We ran r²SCAN on intermetallic NbVWMo (F-43m, no. 216) and found that its colour CIELAB (L*) is 81, its colour CIELAB (a*) is 0.00, its colour CIELAB (b*) is 0.00 and its colour CIELAB (C*) is 0.00.

When intermetallic Sc<sub>3</sub>ZrRu (C2/m, no. 12) is calculated with r²SCAN, the unscreened plasma energy of free electrons is 2.17 eV, the least unscreened plasma energy over polarisations is 1.62 eV, the lowest plasmon is 13.39 eV, the sunlight absorbed by an opaque piece is 44 %, the daylight through a 10 nm film is 25 % and the width of hyperbolic range is 0.00 eV.

When the lithium uranium titanium sulfide Li<sub>2</sub>UTi<sub>2</sub>S<sub>6</sub> (C2/m, no. 12) is calculated with r²SCAN, the site moments (U) is 1.89 μB and the site moments (Ti) is 0.79 μB.

When the rubidium thallium zirconium bromide RbTlZrBr<sub>6</sub> (P-31c, no. 163) is calculated with r2SCAN+rVV10, the nearest neighbours (Zr–Br) is 2.63 Å, the nearest neighbours (Tl–Br) is 3.28 Å and the nearest neighbours (Rb–Br) is 3.37 Å.

We ran r²SCAN on intermetallic MoRhPt<sub>2</sub> (Pmm2, no. 25) and found that its nearest neighbours (Rh–Pt) is 2.68 Å and its nearest neighbours (Mo–Pt) is 2.69 Å.

We ran r2SCAN+U shifted to the HSE06 gap on Sr<sub>2</sub>La<sub>2</sub>MgMnO<sub>8</sub> (C2/m, no. 12) and found that its computed onset above band gap is 0.40 eV, its onset of direct absorption at 10 per μm is 3.31 eV, its direct absorption at 589 nm is 0.00 per μm and its efficiency of an ideal solar cell 0.5 μm thick by direct absorption is 6.2 %.

We ran r2SCAN+U on Co<sub>3</sub>Cr<sub>3</sub>Te<sub>2</sub>O<sub>16</sub> (Cm, no. 8) and found that its mean Bader charge (Co) is 1.55 e, its mean Bader charge (Cr) is 1.99 e, its mean Bader charge (Te) is 3.38 e and its mean Bader charge (O) is -1.09 e.

We ran r²SCAN on CaIrO3 (P6322) and found that its unscreened plasma energy of free electrons is 2.71 eV, its least unscreened plasma energy over polarisations is 0.58 eV, its lowest plasmon is 1.99 eV, its width of clear window above plasmon is 1.53 eV, its sunlight absorbed by an opaque piece is 72 % and its daylight through a 10 nm film is 95 %.

When intermetallic ZrNb<sub>2</sub>Ru<sub>3</sub> (Cmmm, no. 65) is calculated with r²SCAN, the states at the Fermi level is 0.95 per eV per atom.

When the sodium tin fluoride NaSn<sub>2</sub>F<sub>5</sub> (P4<sub>2</sub>/nbc, no. 133) is calculated with r²SCAN, the hole mass (in the ab plane) is 1.9 m_e and the hole mass (along c) is 1.8 m_e.

When intermetallic Mg<sub>2</sub>Zn<sub>3</sub>Ga (Cm, no. 8) is calculated with r²SCAN, the resistivity times mean free path along worst axis is 12.2 ×10⁻¹⁶ Ω m².

When NaLaP2O7 (Pnma) is calculated with r2SCAN with spin–orbit coupling, the valence spin splitting is 0.00 meV, the valence spin splitting coefficient α is 0.00 eV Å, the conduction spin splitting is 0.00 meV and the conduction spin splitting coefficient α is 0.00 eV Å.

We ran r2SCAN+rVV10 on the cesium sodium indium iodide Cs<sub>2</sub>NaInI<sub>6</sub> (Fm-3m, no. 225) and found that its mean electron mass is 0.28 m_e.

We ran r2SCAN+U shifted to the HSE06 gap on Li<sub>2</sub>Fe(AsO<sub>4</sub>)(CO<sub>3</sub>) (P2<sub>1</sub>/m, no. 11) and found that its onset of direct absorption at 1 per μm is 4.06 eV, its computed onset above band gap is 0.41 eV, its onset of direct absorption at 10 per μm is 4.76 eV, its direct absorption at 589 nm is 0.00 per μm and its efficiency of an ideal solar cell 0.5 μm thick by direct absorption is 0.2 %.

We ran r²SCAN on Ca3Pd2P4 (C2/m) and found that its resistivity times mean free path along worst axis is 63.6 ×10⁻¹⁶ Ω m².

We ran r²SCAN on intermetallic Y<sub>2</sub>NiZn<sub>16</sub> (R3m, no. 160) and found that its energy of formation is -0.28 eV/atom.

When the magnesium gallium aluminum fluoride MgGaAlF<sub>6</sub> (P312, no. 149) is calculated with r²SCAN, the volume is 14.1 Å³/atom.

We ran r²SCAN on intermetallic IrAu<sub>4</sub>Zn<sub>5</sub> (P4/mmm, no. 123) and found that its mean Bader basin volume (Ir) is 18.4 Å³, its mean Bader basin volume (Au) is 19.7 Å³ and its mean Bader basin volume (Zn) is 10.9 Å³.

When Sc2RhCu (Pmma) is calculated with r²SCAN, the plasma frequency is 4.55 eV, the rms Fermi velocity is 5.07 ×10⁵ m/s, the resistivity times mean free path is 12.7 ×10⁻¹⁶ Ω m², the lowest plasma frequency is 3.69 eV, the highest plasma frequency is 5.08 eV and the resistivity times mean free path along best axis is 10.2 ×10⁻¹⁶ Ω m².

When intermetallic SrLa<sub>5</sub>Bi<sub>6</sub> (C2/m, no. 12) is calculated with r2SCAN+rVV10, the elastic constant (C44) is 37.7 GPa, the elastic constant (C55) is 37.3 GPa, the elastic constant (C66) is 25.3 GPa, the elastic constant (C15) is -17.3 GPa, the elastic constant (C25) is 17.6 GPa and the elastic constant (C35) is -0.1 GPa.

We ran HSE06 on K4PtAs2 (R-3m) and found that its computed least direct gap is 0.95 eV.

We ran r²SCAN on the lead cadmium fluoride Pb<sub>4</sub>CdF<sub>10</sub> (R-3m, no. 166) and found that its distance to the next valence band is 0.00 eV.

When intermetallic Ca<sub>3</sub>Pt<sub>5</sub>Al<sub>6</sub> (Pmmn, no. 59) is calculated with r²SCAN, the states at the Fermi level per eV per atom of its element (Ca 3d) is 0.33, the states at the Fermi level per eV per atom of its element (Pt 5d) is 0.22 and the states at the Fermi level per eV per atom of its element (Al 3p) is 0.47.

We ran r2SCAN+rVV10 on the cesium potassium bismuth phosphide Cs<sub>4</sub>K<sub>2</sub>BiP (P-6m2, no. 187) and found that its computed least direct gap is 0.50 eV and its computed band gap with spin-orbit coupling is 0.14 eV.

When C14H14N4O4Zn (Cc) is calculated with HSE06, the computed band gap is 4.34 eV.

When intermetallic Ag<sub>2</sub>AuIn (I-4m2, no. 119) is calculated with r²SCAN, the mean Bader basin volume (Ag) is 17.4 Å³, the mean Bader basin volume (Au) is 21.4 Å³ and the mean Bader basin volume (In) is 17.2 Å³.

When Sr<sub>2</sub>ZnSbAs (P2<sub>1</sub>/m, no. 11) is calculated with r2SCAN+rVV10, the gap slope with pressure is -54.8 meV/GPa, the computed gap slope with log volume is 1.88 eV, the computed least direct gap slope with log volume is 2.49 eV and the hydrostatic bulk modulus is 34.3 GPa.

When intermetallic La<sub>3</sub>CuAg (Cmcm, no. 63) is calculated with r²SCAN, the bulk modulus is 41 GPa.

We ran r²SCAN on intermetallic La<sub>2</sub>ZnAl<sub>7</sub> (P-4m2, no. 115) and found that its unscreened plasma energy of free electrons is 4.36 eV, its lowest plasmon is 13.36 eV, its plasmonic quality −ε1/ε2 at 633 nm is 0.04, its sunlight absorbed by an opaque piece is 37 %, its daylight through a 10 nm film is 16 % and its width of hyperbolic range is 0.00 eV.

When the barium gold tin arsenide Ba<sub>2</sub>Au<sub>2</sub>SnAs (P-6m2, no. 187) is calculated with r²SCAN, the interband ε2 (3 eV) is 8.0 and the interband ε2 (5 eV) is 6.4.

When the barium aluminum arsenide Ba<sub>2</sub>Al<sub>2</sub>As<sub>3</sub> (C2/m, no. 12) is calculated with r2SCAN+rVV10, the nearest neighbours (Al–As) is 2.41 Å and the nearest neighbours (Ba–As) is 3.21 Å.

We ran r2SCAN+rVV10 on the cesium actinium scandium selenide Cs<sub>2</sub>AcScSe<sub>4</sub> (P2/m, no. 10) and found that its hole mass (at 6° from a) is 0.41 m_e, its hole mass (along b) is 1.1 m_e and its hole mass (at 6° from the normal to the ab plane) is 3.5 m_e.